We ran DD-PBE0 on HSE06 geometries on an O vacancy adjacent to an O vacancy (V_O–V_O) in m-zirconium dioxide (charge +1, spin 1/2, on the O site with 4 Zr at a mean 2.21 Å and the O site with 3 Zr at a mean 2.09 Å, about C1 symmetry, nucleus: Zr with 6 O at 2.03 to 2.26 Å, with the most spin) (remark: hardly checked against measurements for such a metal; the orbital term is left out, and may be large; the isotropic part lacks core polarization) and found that its Zr-91 spin-dipolar hyperfine constant A_dip (A∥ = A_iso + 2A_dip) is -12.9 MHz. We ran DD-PBE0 on HSE06 geometries on an O vacancy (V_O) in HfZrO4 (HZO) (Pc, No. 7) (polar orthorhombic phase, Hf and Zr in alternate (001) planes, charge -1, spin 1/2, on the O site with 2 Hf and 2 Zr at a mean 2.19 Å, about C1 symmetry, nucleus: Zr with 6 O at 2.10 to 2.42 Å, with the most spin) (remark: hardly checked against measurements for such a metal; the orbital term is left out, and may be large; the isotropic part lacks core polarization) and found that its Zr-91 spin-dipolar hyperfine constant A_dip (A∥ = A_iso + 2A_dip) is 7.38 MHz.